According to r²SCAN, HfMoSi (P4/nmm) has a solar absorptance α_s (flat surface) of 40 %, a −ε_1/ε_2 at 633 nm of 0.03 and a power reflection coefficient at 633 nm of 61 %.
According to r²SCAN, Lu2TaAlC2 (P63/mmc) has a solar absorptance α_s (flat surface) of 44 %, a −ε_1/ε_2 at 633 nm of 0.20, a power reflection coefficient at 633 nm of 57 %, a variation of reflectance R with polarisation at 633 nm of 13 points and a second-largest principal plasma energy ħω_p as a fraction of the largest of 1.